Computed values

We ran rev-vdW-DF2//r²SCAN+rVV10 on the etch reaction PbF2(s) + C2H6(g) → PbF(C2H5)(g) + HF(g) of bulk PbF2 in Fm-3m (remark: only r2SCAN+rVV10 has a lab check's verdict) and found that its overall reaction energy per atom removed is 3.90 eV.

When polar orthorhombic (Pca21) HfO2 with Y on 6.25% of the cation sites and W on 3.12% of the cation sites (stress-free, one quasi-random Hf29Y2WO64 cell, lowest unconstrained path found for polarization reversal in 32 formula units) is calculated with HSE06 on r²SCAN+rVV10 geometries, the computed electronic band gap (at the transition state) is 4.50 eV.

We ran ωB97M-V//ωB97X-D3(BJ) on the gas-phase dissociative ionization e⁻ + SbH2(OSiMe3) → SbH(OSiMe3) + H⁺ + 2 e⁻ (remark: not checked against measurements) and found that its thermochemical threshold at 0 K is 16.14 eV.

We ran TASK on substitutional aluminum (Al_In) with additional fluorine near the a-HfO2/a-In2O3 heterointerface (at a depth of 3.0 Å in amorphous In2O3 from interface 1) (remark: one site in one model; the glass itself may hold the carrier; includes a wider rearrangement of the stack; involves a charge at which the stack's own anions bond to each other; the same calculation in HSE06 missed its lab check) and found that its Fermi level above the amorphous In2O3 VBM at which charge states +1 and -1 have equal formation energy is 0.16 eV.

We ran r²SCAN+rVV10 on the reaction Cu(CO)* + Br* → Cu vacancy + CuBr(CO)(g) at a top Cu atom (originally bonded to 3 Br) on CuBr(110) (1.78 nm² cell) (remark: not checked against measurements; the whole slab distorted, so it may not be the real surface) and found that its E_des of the etch product is 1.70 eV.

We ran HSE06 ΔSCF on r²SCAN+rVV10 geometries on a surface O atom (bonded to 2 Al, and to Zn of the adsorbate; 0.3 Å below the adsorbate-free surface's top heavy atom) beside intact adsorbed ZnEt2 on clean amorphous Al2O3 surface (surface coverage 0.90 nm⁻²) (remark: its lab check passed, but had no case like this; one small patch, and a learned potential made the glass; at best metastable, as a reacted form is lower; a bond of the surface opens) and found that its O 1s BE (vs. E_vac of the adsorbate-free surface, one-point calibration to experiment) is 536.29 eV and its O 1s BE shift from the substrate signal is -0.54 eV.

When the aqueous equilibrium [Ag(C2H4NO2)(H2O)3] + C2H4NO2⁻ ⇌ [Ag(C2H4NO2)2]⁻ + 3 H2O (ligand, in any protonation state: glycinate) is calculated with ωB97M-V/C-PCM//B3LYP-D4 with no outer waters (remark: the same calculation in ωB97M-V/SMD missed its lab check), the decadic logarithm of the complexation constant at 25 °C is 8.7.

We ran transition-state theory with Eckart tunneling on ωB97M-V//ωB97X-D3(BJ) on the metathesis reaction MoHCl3 + SiH4 → MoH2Cl2 + SiH3Cl in the gas phase (remark: not checked against measurements) and found that its log10 of the ratio of reaction rate to collision rate at 100 °C in the high-pressure limit is -16.7, its log10 of the ratio of reaction rate to collision rate at 200 °C in the high-pressure limit is -13.9, its log10 of the ratio of reaction rate to collision rate at 300 °C in the high-pressure limit is -12.1 and its log10 of the ratio of reaction rate to collision rate at 400 °C in the high-pressure limit is -10.9.